Calculated properties

## Sc4Sb3Se (Pmm2)
r2SCAN-L results
formation energy: -1.22 eV per atom